Computed values

1. hexagonal NbTl3O4 (#173): r²SCANh total magnetic moment per atom 0.0 μ_B/atom
2. orthorhombic V2CuBaO7 (#62): r²SCAN+U with independent particles and r²SCAN+U's gap, at 589 nm optical birefringence at λ = 589 nm (provided ħω is below the direct bandgap) 0.130, refractive index at 589 nm (for photon energies below the direct gap) 2.29
3. hexagonal SnHfSc (#194): r²SCAN total magnetic moment per atom 0.2 μ_B/atom
4. cubic In3Se4 (#227): r²SCAN shear modulus of elasticity 11 GPa, Young's modulus (Y) 31 GPa
5. monoclinic CdAg6Li (#12): r²SCAN V/N 17 A^3/atom
6. orthorhombic CoMoB2 (#62): r²SCAN (remark: the magnetic order is undecided) total magnetic moment per atom 0.0 μ_B/atom
7. rhombohedral Al4Ti2C5 (#166): r²SCAN V/N 11 A^3/atom
8. monoclinic ordered CuInTe0.5S1.5 (#5), (001)-oriented surface: r²SCAN surface energy 0.4 J/m^2
9. trigonal AlMgLiH6 (#150): HSE06 theoretical energy gap 4.5 eV
10. tetragonal Bi2MgNd (#129), nonmagnetic calculation: r²SCAN+rVV10 shear modulus of elasticity 26 GPa, Young's modulus (Y) 66.5 GPa
11. tetragonal Cu4Pd8Sr (#139): r²SCAN shear modulus of elasticity 50 GPa, Young's modulus (Y) 134 GPa
12. tetragonal Al2HgTe4 (#82), (100)-oriented surface: r²SCAN surface energy 0.4 J/m^2
13. triclinic VMgO3 (#2): r²SCAN+U crystallographic density D_x 4.09 g/cm³, energy relative to competing phases 22 meV/atom
14. Mg4CdS5 (I-4m2): HSE06 theoretical minimum direct band gap 3.73 eV, crystallographic density D_x 2.65 g/cm³, energy relative to competing phases 19 meV/atom
15. NdAg8Zn4 (I4/mmm): r²SCAN compression modulus 97 GPa
16. monoclinic Ag3CsTe3 (#12): r²SCAN V/N 32 A^3/atom